Simulation summary

When a Sb monovacancy (V(Sb)) in PtSiSb in No. 61 is calculated with DD-RSH-CAM, the charge-state transition level (+1/0) referenced to the VBM is 0.06 eV and the charge-state transition level (+1/0) under the CBM is 0.10 eV.
When BeCdTe2 in No. 31 is calculated with HSE06+SOC, the intrinsic thermopower at 900 K is -221 uV/K.
We ran HSE06+SOC on holes in LiH2AsO4 in Pna21 (remark: The holes are so heavy that they may hop rather than move in bands, which the calculation assumes) and found that its thermopower at 600 K for a doping level of 1e+18 cm⁻³ is 858 uV/K, its thermopower at 600 K for a doping level of 1e+19 cm⁻³ is 660 uV/K, its thermopower at 600 K for a doping level of 1e+20 cm⁻³ is 461 uV/K and its thermopower at 600 K for a doping level of 1e+21 cm⁻³ is 262 uV/K.
When TcSr2K3O6 in No. 12 is calculated with r2SCAN shifted to the HSE06 gap, the real refractive index (589 nm) is 1.39.
When conduction-band electrons in ZnSrSi in No. 194 is calculated with r2SCAN+SOC (remark: The undoped crystal's own electrons and holes change the coefficient by 10 μV/K or more up to 10²¹ per cm³ at 300 K, up to 10²¹ at 600 K and up to 10²¹ at 900 K, and the second set's often at heavier doping and lower temperature too. Those values hang on the overlap, and on giving electrons and holes the same relaxation time. r2SCAN can close a real gap. HSE06 gives these bands no gap), the thermopower at 300 K for a doping level of 1e+18 cm⁻³ is -8 uV/K, the thermopower at 300 K for a doping level of 1e+19 cm⁻³ is -8 uV/K and the thermopower at 300 K for a doping level of 1e+20 cm⁻³ is -9 uV/K.
When UCu2Ba2Se5 in No. 12 is calculated with r2SCAN+rVV10 and PBEsol+U, the strongest IR peak position is 135 cm-1, the IIR of the strongest band is 441 km/mol, the IR intensity summed over all modes is 1590 km/mol and the ωLO,max is 223 cm-1.
When hole transport in GeAs4Se7 in No. 164 is calculated with HSE06+SOC, the thermopower at 300 K for a doping level of 1e+21 cm⁻³ is 41 uV/K.
When IrCo4 in No. 87 is calculated with r2SCAN meta-GGA, the absolute value of eQV_zz/h at the iridium nucleus is 28.0 MHz and the highest NQR transition frequency for Ir is 14.0 MHz.